DFT results

LDA predicts that TiSiO4 in Cmmm (remark: doubtful) has a static k value of 64.2. When Ti0.5Si0.5O2 (alloy) is measured, the static permittivity is 23 (sol-gel film calcined at 600 C, 0.5 kHz to 13 MHz, approximate).
PBE predicts that Li2TaNbO6 in P4/m has a VRH shear modulus G of 99.20 GPa, a Young's modulus (Voigt–Reuss–Hill average) of 243.0 GPa, a stiffness matrix element C11 of 237.9 GPa, a stiffness matrix element C12 of 104.6 GPa and a stiffness matrix element C13 of 49.96 GPa.
r2SCAN predicts that Ca3MnCr2O8 in P2_1 has a net magnetic moment μ of 0.64 μB/atom.
PET-OMAD-S (machine-learned potential) gives AuBiIn in F-43m a VRH shear modulus G of 2.53 GPa, a Young's modulus (Voigt–Reuss–Hill average) of 7.51 GPa, a stiffness matrix element C11 of 80.03 GPa, a stiffness matrix element C12 of 63.54 GPa, a stiffness matrix element C44 of 0.82 GPa and a Hill-averaged Poisson ratio of 0.482.
r2SCAN gives tetrataenite (NiFe) (+3% (100) biaxial strain, out-of-plane dimension fixed) an average DOS within approximately ±0.2 eV of the Fermi level of 0.602 states/eV per atom, a ⟨v_F⟩ of 5.207 10⁵ m/s, a spin polarization around the Fermi energy of -57.99 % and a maximum local spin moment of 2.932 μB. When unstrained Fe0.5Ni0.5 (alloy, Fm-3m) is measured, the ordered moment is 2.54 μB (single crystal, for Fe, 300 K, disordered, neutron scattering).
PET-OMat-S (machine-learned potential) gives HfSi3O8 in Cmmm (remark: without LO-TO splitting) a highest-frequency Γ mode without LO–TO splitting of 890 cm⁻¹.
PBE gives Co3Bi2Te2 in C2/m a formation enthalpy of -0.02 eV per atom.
PET-OMat-S (machine-learned potential) gives ordered AlP0.875Sb0.125 in Cm a formation enthalpy of -0.54 eV per atom.
HSEsol predicts that a 2D sheet of BiSbSTe2 has a theoretical bandgap of 1.15 eV.
r2SCAN gives Ta3VC4 in Pmmm (with the lattice vectors of Ta3NbC4) an average distance from each atom to its closest neighbor of 2.214 Å and a ⟨d⟩ from the V site to its 6 NNs of 2.224 Å.
PBEsol gives ZrV3Si8 in C222 an average DOS within approximately ±0.4 eV of the Fermi level of 0.421 states/eV per atom.
PBE predicts that Hf2Ti2C3N in R3m (external pressure of 12 GPa) has a lattice constant a of 3.130 Å, a unit-cell edge length c of 30.42 Å, a mass density of 9.707 g/cc, an average distance from each atom to its closest neighbor of 2.183 Å, a min. N–1NN distance of 2.208 Å and a longest N–neighbour distance in the first coordination sphere of 2.235 Å.